First-principles data

1. low-density a-InGaZnO<sub>4</sub> model with ρ = 5.53 g·cm⁻³, O atom (bonded to 1 Ga and 2 Zn; 2.93 Å from the defect) at interstitial H (charge -1; as H on metal; nearest metals Zn at 1.7 Å, In at 1.9 Å, Ga at 3.1 Å, Ga at 3.4 Å and Zn at 3.4 Å): DFT (r2SCAN) (remark: not checked against measurements; a learned potential made the glass; usually not the lowest form at this charge; without the cell's charged background, about 0.2 eV higher per unit of positive charge; with the core hole its sign may differ) O 1s BE shift (initial state only) vs. mean O BE of the defect-free film -0.64 eV, initial-state O 1s core-level binding energy shift relative to the same atom in the defect-free structure -0.17 eV